With LDA, we obtain for a Pb(Ga) center (site 4 of 4) in monoclinic ordered GaSe0.25S0.75 (C2/m) (substituted fraction x = 1/24) (remark: doubtful: it includes the strain energy of another functional's geometry) a ΔE_sub of 2.02 eV.